hybrid DFT (HSE06) run on VMnInF6 (space group P312), neutral F self-interstitial, 27-atom cell finished: calculated energy gap between occupied and unoccupied states = 0.122 eV, total magnetization of the cell = 20 μ_B, highest spin moment of any atom = 4.440 μ_B
PBEsol+D3 run on CuLaO3 (space group P2_1/c), neutral O vacancy (site 3 of 3), 40-atom cell finished: calculated energy gap between occupied and unoccupied states = 0.385 eV
HSE06+D3(BJ) run on Ga3Se2S (space group P3m1), substitutional P on the Se site (site 4 of 4), 1 in 12 finished: calculated energy gap between occupied and unoccupied states = 0.000 eV, highest spin moment of any atom = 0.216 μ_B
DFT (LDA) run on SnCd3Pb4Se8 (space group Pm) finished: calculated energy gap between occupied and unoccupied states = 0.132 eV
DFT (LDA) run on Al3InP2Sb2 (space group P3m1), neutral In-on-P antisite (next to 3 Al and 1 In), 32-atom cell finished: calculated energy gap between occupied and unoccupied states = 0.000 eV
PBEsol+D3(BJ) run on Ga2In5PSb6 (space group Cm) finished: calculated energy gap between occupied and unoccupied states = 0.000 eV
RS-DDH run on SnCd3Se4 (space group I-42m), substitutional Li on the Sn site, 1 in 4 finished: calculated energy gap between occupied and unoccupied states = 0.000 eV
DFT-PBEsol run on Hg3MgSe2Te2 (space group Pmm2), neutral Cu interstitial, 32-atom cell finished: calculated energy gap between occupied and unoccupied states = 0.000 eV
DFT (r2SCAN) run on Ga4NAs3 (space group Pm), substitutional P on the N site, 1 in 4 finished: calculated energy gap between occupied and unoccupied states = 0.000 eV
DFT (LDA) run on Ag8SeTe3 (space group P1) finished: calculated energy gap between occupied and unoccupied states = 0.141 eV
DFT (r2SCAN) run on cubic titanium disulfide (space group Fd-3m), substitutional Ba on the Ti site, 1 in 16 finished: calculated energy gap between occupied and unoccupied states = 0.000 eV
hybrid DFT (HSE06) run on CaBa2S3 (space group P-3m1), substitutional P on the S site (next to 3 Ba and 3 Ca), 1 in 12 finished: calculated energy gap between occupied and unoccupied states = 1.254 eV, total magnetization of the cell = 1 μ_B, highest spin moment of any atom = 0.319 μ_B